First-principles data

| Crystal | Space group | Functional | Result |
|---|---|---|---|
| Hf₂Th₂P₂O₅ | I4/mmm, tetragonal | r2SCAN | ΔEf -3.1 eV atom⁻¹ |
| InSbSe | Pm, monoclinic | r2SCAN+rVV10 | lattice thermal conductivity κa at 300 K from r2SCAN BTE calculations 1.99 W/(m K); component of the lattice thermal conductivity tensor along b at 300 K (DFT-r2SCAN, BTE) 7.03 W/(m K); κph ∥ c (300 K, BTE, r2SCAN) 0.98 W/(m K); κ-weighted median phonon MFP (r2SCAN, BTE, 300 K) 36.2 nm; isotopically pure average lattice thermal conductivity at 300 K (r2SCAN, BTE) 3.33 W/(m K); r2SCAN BTE 4ph share of heat-carrying phonon scattering at T = 300 K 13.3 % |
| ScSbO₄ | P2/c, monoclinic | r2SCAN | lattice thermal conductivity κa at 300 K from r2SCAN BTE calculations 15.00 W/(m K); component of the lattice thermal conductivity tensor along b at 300 K (DFT-r2SCAN, BTE) 14.56 W/(m K); κph ∥ c (300 K, BTE, r2SCAN) 18.04 W/(m K); κ-weighted median phonon MFP (r2SCAN, BTE, 300 K) 58.8 nm; isotopically pure average lattice thermal conductivity at 300 K (r2SCAN, BTE) 15.93 W/(m K); r2SCAN BTE 4ph share of heat-carrying phonon scattering at T = 300 K 2.3 % |
| Sc₄CN₃ | Pm3̄m, cubic | r2SCAN | width of the energy window where the principal components of Re ε differ in sign 0.00 eV; chroma in the L*a*b* color space 2; lightness index L* 56; CIE a* -1; b* (yellowness/blueness) -1; smallest eigenvalue of the plasma frequency tensor 4.04 eV |